Simulation summary

## rutile WO2 in P42/mnm, (100) surface, 12.5 Å film
WC results
surface energy γ: 1.86 J m-2